Simulation summary

[r2SCAN+rVV10//rev-vdW-DF2] N2H4 adsorbed on a (111) iridium surface already carrying 1.9 acetylacetonate groups per square nanometer, 1.61 nm² cell, acac: acetylacetonate (remark: the same calculation in rev-vdW-DF2 missed its lab check on clean surfaces; the clean surface's cell may differ in width): change in adsorption energy from the clean surface (positive if weaker) = 0.18 eV
[optB88-vdW//rev-vdW-DF2] HCOO on Mo(110) in the presence of preadsorbed EtCp (2.3 ligands/nm²), in-plane cell area 1.75 nm² (remark: the same calculation in rev-vdW-DF2 missed its lab check on clean surfaces; the clean surface's cell may differ in width): change in adsorption energy from the clean surface (positive if weaker) = 0.04 eV
[RPBE//rev-vdW-DF2] H adatom on Rh(211) with 1.7 MeCp per nm² preadsorbed, in-plane cell area 1.78 nm² (remark: the same calculation in rev-vdW-DF2 missed its lab check on clean surfaces; the layer has a lower arrangement that the search missed; the clean surface's cell may differ in width): change in adsorption energy from the clean surface (positive if weaker) = -0.08 eV
[optB88-vdW//rev-vdW-DF2] C2H5 adsorbed on a (0001) ruthenium surface already carrying 2.5 acetylacetonate groups per square nanometer, 1.59 nm² cell, acac: acetylacetonate (remark: the same calculation in rev-vdW-DF2 missed its lab check on clean surfaces; the clean surface's cell may differ in width): change in adsorption energy from the clean surface (positive if weaker) = 0.21 eV